Simulation summary

PW91 gives the (10-10) surface of TiMoC2 [R-3m] (3.5 Å film) a near-Fermi-level density of states (DOS, window half-width ≈ 0.2 eV) of 0.625 states/eV per atom.

DFT (PBE) gives the (100) surface of RhCuAl4 [I422] (6.0 Å film) a near-Fermi-level density of states (DOS, window half-width ≈ 0.2 eV) of 0.613 states/eV per atom.

WC gives the (11-20) surface of WC-type TaN (4.4 Å thick layer) a near-Fermi-level density of states (DOS, window half-width ≈ 0.2 eV) of 1.055 states/eV per atom.

DFT (PBEsol) gives the (100) surface of monoclinic ordered Zr0.6Ti0.4N [C2/m] (10.6 Å thick layer) a near-Fermi-level density of states (DOS, window half-width ≈ 0.2 eV) of 0.440 states/eV per atom.

DFT-LDA predicts that LaTiSi2 [Pmn21] has a near-Fermi-level density of states (DOS, window half-width ≈ 0.2 eV) of 0.684 states/eV per atom.

DFT (PBEsol) predicts that the (10-10) surface of trigonal HfWN2 [P-3m1] (10.1 Å thick layer) has a near-Fermi-level density of states (DOS, window half-width ≈ 0.2 eV) of 0.334 states/eV per atom.

r2SCAN+D3(BJ) gives a nanosheet of O1-CoO2 [P-3m1] (1 monolayer) a near-Fermi-level density of states (DOS, window half-width ≈ 0.2 eV) of 0.656 states/eV per atom, a spin polarisation near the Fermi level of -99.97 % and a maximum spin magnetic moment on a single atom of 0.732 μ_B.

BLYP gives hexagonal ordered CrAs0.5Sb0.5 [P-6m2] a near-Fermi-level density of states (DOS, window half-width ≈ 0.2 eV) of 0.619 states/eV per atom, a mean Fermi speed of 4.092 10⁵ m/s, a spin polarisation near the Fermi level of 35.98 % and a maximum spin magnetic moment on a single atom of 2.779 μ_B.

r2SCAN meta-GGA gives a (010) film of TiPtSi2 (about 9 Å thick (on the ordered crystal's own axes)) a near-Fermi-level density of states (DOS, window half-width ≈ 0.2 eV) of 0.496 states/eV per atom.

DFT (PBE) gives the (010) surface of monoclinic TiVCo2Si2 [P21/m] (3.6 Å thick layer) a near-Fermi-level density of states (DOS, window half-width ≈ 0.2 eV) of 1.010 states/eV per atom.

DFT (PBEsol) predicts that the (010) surface of monoclinic ordered Hf0.5Ti0.5Si [P21/m] (7.4 Å thick layer) has a near-Fermi-level density of states (DOS, window half-width ≈ 0.2 eV) of 0.583 states/eV per atom.

WC predicts that the (010) surface of orthorhombic Ti2TaMo3 [Cmmm] (6.9 Å thick layer) has a near-Fermi-level density of states (DOS, window half-width ≈ 0.2 eV) of 1.154 states/eV per atom.

PBE+D3(BJ) gives 2H-NbS2 a near-Fermi-level density of states (DOS, window half-width ≈ 0.2 eV) of 0.870 states/eV per atom.

DFT (PBEsol) gives the (110) surface of TiNbGe4 [F222] (6.5 Å film) a near-Fermi-level density of states (DOS, window half-width ≈ 0.2 eV) of 0.523 states/eV per atom.

r2SCAN meta-GGA gives the (001) surface of orthorhombic ordered Sn0.5Ge0.5 [Pmma] (slab thickness 18.8 Å, H-passivated) (remark: doubtful) a near-Fermi-level density of states (DOS, window half-width ≈ 0.2 eV) of 0.040 states/eV per atom.

DFT (PBEsol) predicts that the (11-20) surface of rhombohedral Si2CGe [R3m] (6.9 Å thick layer) has a near-Fermi-level density of states (DOS, window half-width ≈ 0.2 eV) of 0.297 states/eV per atom.

r2SCAN meta-GGA predicts that the (110) surface of tetragonal Ti2MnCo [P4/mmm] (8.4 Å thick layer) (remark: doubtful) has a near-Fermi-level density of states (DOS, window half-width ≈ 0.2 eV) of 0.645 states/eV per atom, a spin polarisation near the Fermi level of -18.39 % and a maximum spin magnetic moment on a single atom of 3.181 μ_B.

DFT (PBE) gives the (001) surface of tetragonal NiIrGe [P4/nmm] (12.2 Å thick layer) a near-Fermi-level density of states (DOS, window half-width ≈ 0.2 eV) of 0.872 states/eV per atom.

RPBE predicts that the (110) surface of orthorhombic RuNi2Si6 [Immm] (9.5 Å thick layer) has a near-Fermi-level density of states (DOS, window half-width ≈ 0.2 eV) of 0.364 states/eV per atom.

DFT (PBE) predicts that CoAgAl [P3m1] has a near-Fermi-level density of states (DOS, window half-width ≈ 0.2 eV) of 0.747 states/eV per atom, a mean Fermi speed of 3.134 10⁵ m/s, a spin polarisation near the Fermi level of -47.46 %, a Hill shear modulus of 37.99 GPa, an E_Hill of 102.6 GPa and a single-crystal elastic constant C11 of 180.2 GPa.

DFT (PBEsol) predicts that the (010) surface of orthorhombic TiTa2NbO8 [Imm2] (10.3 Å thick layer) has a near-Fermi-level density of states (DOS, window half-width ≈ 0.2 eV) of 0.471 states/eV per atom and a spin polarisation near the Fermi level of 2.67 %.

DFT (PBEsol) predicts that the (100) surface of Na3In [I4/mmm] (7.3 Å film) (remark: doubtful) has a near-Fermi-level density of states (DOS, window half-width ≈ 0.2 eV) of 0.553 states/eV per atom.

r2SCAN meta-GGA gives the (11-20) surface of hexagonal ordered Ta0.5Nb0.5C [P-6m2] (7.5 Å thick layer) a near-Fermi-level density of states (DOS, window half-width ≈ 0.2 eV) of 0.361 states/eV per atom.

DFT-LDA gives the (10-10) surface of hexagonal Ge3C [P63mc] (12.5 Å thick layer) a near-Fermi-level density of states (DOS, window half-width ≈ 0.2 eV) of 0.252 states/eV per atom.